Simulation summary

compound & system & method & remark & Gibbs energy of the second transition state relative to the separated reactants (H transfer, 25 °C) [kJ/mol] & Gibbs energy of the third transition state relative to the separated reactants (Si-O breaks, 25 °C) [kJ/mol] \\
\hline
wet-etch step in which HF and H3O⁺ in water jointly break the Si-O bond of the SiO2 cluster model Si(OSiH3)3-OSiH3 & explicit solvation by 3 extra waters, 1 molar etchant in preassociated form, associative channel & r2SCAN-D4/SMD//B3LYP-D4 & this method missed its lab check; in ωB97M-V/SMD it lies below a neighboring minimum, so is no barrier from that side & 64.4 & 63.2 \\